DFT results

TiTaNbIr [F-43m], -1.5% biaxial strain in the (001) plane / r²SCAN / mean atomic volume: 16 Å3/atom
Ag2ThSr2S5 [C2/m, monoclinic] / r²SCAN / mh* (harmonic average over directions): 0.847 m_e
Bi6Ga5In [P3m1, trigonal], biaxial ε∥ = -2%, (0001) plane / r²SCAN / strain along the (0001) plane normal: 1.397 %
FeMoCr2 [Fm-3m, cubic], with the lattice vectors of V2MoFe / GGA-PBEsol / theoretical energy gap: 0.0 eV
AlNiRhTi [F-43m, cubic] / r²SCAN / mean atomic volume: 13 Å3/atom
Cr3Rb3Se5S [Cm, monoclinic] / PBEsol+DMFT / largest screened d-shell local moment in the paramagnetic phase: 3.252 μ_B / largest instantaneous d-electron local moment: 3.444 μ_B
LiMgBi [R-3m] / GGA-PBEsol / ρ: 5.177 g/cm^3 / average nearest-neighbor distance: 2.904 Å / lattice parameter a: 4.772 Å / lattice parameter c: 23.45 Å / average of the 10 shortest interatomic distances from the Li site: 3.188 Å
AgHg2InSe4 [I-42m] / HSE / theoretical minimum direct band gap: 0.396 eV / mh* (harmonic average over directions): 0.126 m_e
LuNa3BrCl5 [P1, triclinic] / GGA-PBEsol (remark: without LO-TO splitting) / highest phonon wavenumber at q = 0 (without LO–TO splitting): 265 cm^-1
Ru2MoMg [P4/mmm, tetragonal] / PET-OMat-S (machine-learned potential) / G_VRH: 89.94 GPa / Young's modulus (Voigt–Reuss–Hill average): 228.6 GPa / C11: 293.8 GPa / C12: 146.1 GPa / C13: 96.18 GPa / C33: 248.9 GPa
MoW2Ta2 [I4mm, tetragonal], +3% strain along [100], no Poisson relaxation / GGA-PBEsol / density of electronic states g(E) within roughly 0.2 eV on either side of the Fermi level: 0.514 states/eV per atom / E_strain: 19.24 meV per atom / longitudinal stress in uniaxial tension (+) or compression (−): 12.12 GPa
CrTi4 [I4/m, tetragonal] / r²SCAN / ρ: 5.057 g/cm^3 / average nearest-neighbor distance: 2.566 Å / lattice parameter a: 7.188 Å / lattice parameter c: 3.094 Å / average of the 14 shortest interatomic distances from the Ti site: 2.957 Å
InZn3ScO6 [R3m, rhombohedral], 8 GPa / evGW0@r2SCAN / theoretical minimum direct band gap: 3.530 eV
Ta2ZrSiC2 [P63mc, hexagonal], with the lattice vectors of ZrTa2AlC2 / HISS / theoretical energy gap: 0.0 eV
In4PAsSb2 [Pmm2] / HSE / theoretical minimum direct band gap: 0.361 eV
RhRbTe2 [R-3m, rhombohedral] / GGA-PBEsol (remark: doubtful: two programs disagree under PBEsol) / electron band mass: 0.18 m_e
HgCd2STe2 [C2] / PET-OMat-S (machine-learned potential) (remark: without LO-TO splitting) / highest phonon wavenumber at q = 0 (without LO–TO splitting): 235 cm^-1
SnGaInZnN4 [Pm, monoclinic] / LDA+U / energy relative to the composition-weighted average of ZnGa2SnN4 and ZnIn2SnN4 in their Pmm2 forms: 5.649 meV per atom
SnMg8Ge3 [Pm-3m, cubic] / HSE (remark: doubtful: it includes the strain energy of another functional's geometry) / energy relative to the composition-weighted average of Mg2Ge and Mg2Sn in their Fm-3m forms: 14.73 meV per atom
SnLi2O3 [Cmc21, orthorhombic] / rigid-ion Morse (force field) / mean atomic volume: 12 Å3/atom
AlInCu2S3Se [P1, triclinic] / GGA-PBEsol / formation energy from the elements: -0.6 eV/atom
Pt4NbW3 [I4/mmm] / r2SCAN+D3(BJ) (remark: doubtful) / density of electronic states g(E) within roughly 0.2 eV on either side of the Fermi level: 0.636 states/eV per atom
ScTlF6 [R-3, rhombohedral], +3.6% strain along [0001], no Poisson relaxation / M06-SX / theoretical minimum direct band gap: 6.998 eV
Mn4Rh4BiSb3 [P-43m] / r²SCAN / mean atomic volume: 19 Å3/atom